Calculated properties

The (001) surface of Dy2CO (space group I41/amd) was studied in r2SCAN, where its E_vac − EF equals 2.7 eV.
Within r2SCAN, a barium metatantalate(10-11) slab (space group P-31m, #162) is found to have a VBM depth below vacuum of 7.3 eV.
Within RPBE, Mg2In2Se5 (space group P-3m1, #164) (compare: mixture) is found to have a DFT-RPBE band gap energy Eg of 0.73 eV.
Mg2CdO3 (space group P-3m1) was studied in perturbation theory (r2SCAN), where its optical dielectric constant (AMSET input) equals 3.8.
Within Eliashberg theory (on r2SCAN's linear response, with PBEsol's spin-orbit correction), Ti4WC4N (space group R-3m, #166) is found to have a coherence length ξ of the defect-free superconductor from r2SCAN, with any correction for spin-orbit interaction of 35 nm, an electron–phonon coupling constant times mean square phonon energy (r2SCAN, including any spin–orbit correction) of 1375 meV² and a logarithmic moment ω_log of the Eliashberg spectral function at the r2SCAN level, after any spin-orbit correction of 24.5 meV.
Within r2SCAN+U, with HSE06's ε∞, AgFeV2O7 (space group P-1, #2) is found to have a static εr of 15.
Within r2SCANh, Rb2TeS4 (space group P21/c, #14) is found to have a net magnetic moment μ of 0.0 μB/atom.
Ruddlesden–Popper Ba3Zr2O7 was studied in B3LYP, where its high-frequency dielectric constant equals 3.98, its lowest zone-centre optical mode frequency equals 66 cm-1 and its frequency of the highest optical mode at the Γ point (LO–TO splitting included) equals 664 cm-1.
Within r2SCAN with the gap of HSE06, with independent particles, MgGaAlS4 (space group I-4, #82) is found to have a k (film, λ = 193 nm) of 1.16 and a film refractive index at 193 nm of 2.92.
Within r2SCAN, for the best-conducting or the mean polarisation, Ti4Zn2O (space group Fd-3m, #227) (remark: above a zero of ε1 at 0.50 eV that is too damped to count) is found to have a lowest plasmon energy for the most conductive or the average polarisation of 15.63 eV.
chalcopyrite LiInSe2 (space group I-42d) was studied in r2SCAN+rVV10, where its formation energy equals -1.0 eV per atom.
Sc4SbTe4 (space group I4/m, #87) was studied in r2SCAN+rVV10, where its computed VBM–CBM gap equals 0.0 eV.
Within r2SCAN, Ac6IrO12 (space group R-3, #148) is found to have a modulus of rigidity of 45 GPa and an E-modulus of 120 GPa.
Within r2SCAN, an YGaO3(0001) slab (space group R-3, #148) is found to have a surface energy per unit area of 1.1 J/m^2.
CaLaCrMoO6 (space group Pc, #7) was studied in r2SCAN, where its ρ_calc equals 5.92 g cm⁻³, its signed distance to the hull of all other phases (positive above) equals 45 meV/atom and its cohesive energy Ec equals 6.09 eV per atom.
Within r2SCAN+U, Mg30MnVO32 (space group P4/mmm) is found to have a modulus of rigidity of 131 GPa and an E-modulus of 311 GPa.